the gas-phase protolysis TiBr4 + HN(CH3)2 → Ti(N(CH3)2)Br3 + HBr | ωB97X-D3(BJ) | ΔS_rxn at 298 K and 1 bar: -0.6 J/(mol K) | ΔZPVE from reactants to products: -13.8 kJ mol⁻¹